Simulation summary

Compound	Space group	Case	Functional	Remark	WF [eV]
calcium cobalt antimonide CaCoSb2	P4/nmm	(101) surface plane, d_slab = 7.8 Å	DFT (PBEsol)	-	4.22
VW2CN2	P-6m2	(11-20) surface plane, d_slab = 7.1 Å	hybrid DFT (HSE06)	-	4.93
Co-Zn compound Co3Zn	R-3m	(11-20) surface plane, d_slab = 5.0 Å	DFT (r2SCAN)	-	4.41
Au-Cu compound Au4Cu3	I4/mmm	(100) surface plane, d_slab = 5.8 Å	optPBE-vdW	-	4.97
tungsten molybdenum oxide WMo2O8	P-3m1	two-dimensional crystal, layer count 1	MS1	-	5.83
Ta-W-Mo compound TaW2Mo	F-43m	(110) surface plane, d_slab = 6.7 Å	HISS+SOC	-	4.91
La2IrRhB2N2	P-4m2	(001) surface plane, d_slab = 15.0 Å	optB88-vdW	-	2.38
hafnium gold zinc carbide Hf4AuZnC2	P-6m2	(11-20) surface plane, d_slab = 6.5 Å	DFT (r2SCAN)	-	3.19
Ta-Nb-Al compound Ta2NbAl2	P4/mbm	(101) surface plane, d_slab = 12.4 Å	DFT (PBEsol)	-	3.98
barium iron silicide BaFe2Si2	I4/mmm	(100) surface plane, d_slab = 8.1 Å	DFT-LDA	-	3.19
LaScPd2	P4/mmm	(110) surface, 4.8 Å film	hybrid DFT (HSE06)	-	2.82
Li-Ni-In compound Li2NiIn	F-43m	(110) surface plane, d_slab = 4.3 Å	DFT (PBEsol)	-	3.65
hafnium titanium niobium nitride HfTiNbN3	P3m1	(11-20) surface plane, d_slab = 4.6 Å	BLYP	-	2.92
barium platinum silicide BaPt4Si4	I4/m	(100) surface plane, d_slab = 16.9 Å	DFT (PBEsol)	-	4.27
Ti3Co2Cu	P-3m1	(10-10) surface, 3.6 Å film	BEEF-vdW	-	3.77
Ca-Pd compound Ca2Pd3	P4/mbm	(100) surface plane, d_slab = 7.0 Å	DFT (PBEsol)	-	3.18
In2GaN3	P-3m1	(10-10) surface, 11.1 Å film	EV93	-	4.50
Pt-Ni compound Pt5Ni4	C2/m	(001) surface plane, d_slab = 22.7 Å	DFT (r2SCAN)	-	4.76
barium strontium iron oxide BaSr2Fe2O6	I4/mmm	(101) surface plane, d_slab = 11.3 Å	DFT-LDA	not the ground state; doubtful	3.26
Co-Ag-Cu compound CoAgCu4	P4mm	(110) surface plane, d_slab = 5.5 Å	WC	-	4.34
AlGeTe3	Cmc2_1	two-dimensional crystal, layer count 1	vdW-DF2	-	5.40
lanthanum copper aluminum silicide La2CuAl6Si4	R-3m	(10-11) surface plane, d_slab = 7.2 Å	DFT (r2SCAN)	-	3.52
Ta-Rh compound TaRh3	P6_3/mmc	(0001) surface plane, d_slab = 6.6 Å	hybrid DFT (HSE06)	-	4.94
Mn-Ni compound MnNi3	R-3m	(0001) surface plane, d_slab = 4.0 Å	DFT (r2SCAN)	-	4.60